First-principles data

## gas-phase reaction Zr(CF3)(OMe)3 → Zr(OMe)3 + CF3
r²SCAN-D4//PBE0-D3(BJ) results
remark: not checked against measurements
DH_298 (bond dissociation enthalpy): 290.0 kJ mol⁻¹

## gas-phase reaction SnMe3F → SnMe3 + F
ωB97M(2)//PBE0-D3(BJ) results
DH_298 (bond dissociation enthalpy): 520.2 kJ mol⁻¹

## the gas-phase reaction Mg(CF3)2 → Mg(CF3) + CF3
r²SCAN-D4//PBE0-D3(BJ) results
remark: not checked against measurements
DH_298 (bond dissociation enthalpy): 236.2 kJ mol⁻¹

## gas-phase reaction Ba(acnac)2 → Ba(acnac) + acnac, acnac: 4-methylamino-3-penten-2-onato
r²SCAN-D4//PBE0-D3(BJ) results
remark: not checked against measurements
DH_298 (bond dissociation enthalpy): 406.7 kJ mol⁻¹

## gas-phase reaction MoO2Et2 → MoO2Et + Et
ωB97M(2)//PBE0-D3(BJ) results
DH_298 (bond dissociation enthalpy): 266.3 kJ mol⁻¹

## gas-phase reaction Al(SiMe3)Cl2 → AlCl2 + SiMe3
ωB97M(2)//PBE0-D3(BJ) results
remark: not checked against measurements
DH_298 (bond dissociation enthalpy): 300.2 kJ mol⁻¹

## gas-phase reaction Cu(hfac)(PMe3) → Cu(hfac) + PMe3, hfac: hexafluoroacetylacetonato
PBE0-D3(BJ) results
remark: this method missed its lab check
DH_298 (bond dissociation enthalpy): 198.2 kJ mol⁻¹
reaction entropy at 298 K and 1 bar: 149 J/(mol K)

## gas-phase reaction SeCl(NH2) → SeCl + NH2
r²SCAN-D4//PBE0-D3(BJ) results
remark: not checked against measurements
DH_298 (bond dissociation enthalpy): 249.3 kJ mol⁻¹

## gas-phase reaction HfCp2(OH)2 → HfCp2(OH) + OH
r²SCAN-D4//PBE0-D3(BJ) results
remark: not checked against measurements
DH_298 (bond dissociation enthalpy): 458.5 kJ mol⁻¹

## the gas-phase reaction SiMe2(OMe)2 → SiMe(OMe)2 + Me
r²SCAN-D4//PBE0-D3(BJ) results
DH_298 (bond dissociation enthalpy): 369.4 kJ mol⁻¹

## the gas-phase reaction ReCp(CO)2(PEt3) → ReCp(CO)(PEt3) + CO
PBE0-D3(BJ) results
remark: not checked against measurements
DH_298 (bond dissociation enthalpy): 310.6 kJ mol⁻¹
reaction entropy at 298 K and 1 bar: 156 J/(mol K)

## gas-phase reaction BiMe3 → BiMe2 + Me
PBE0-D3(BJ) results
remark: not checked against measurements
DH_298 (bond dissociation enthalpy): 211.0 kJ mol⁻¹
reaction entropy at 298 K and 1 bar: 158 J/(mol K)